Calculations on magnesium pyrovanadate [P-1, #2] (under uniaxial strain of +1.6% in the [100] direction) with LDA yield a theoretical band gap of 2.68 eV.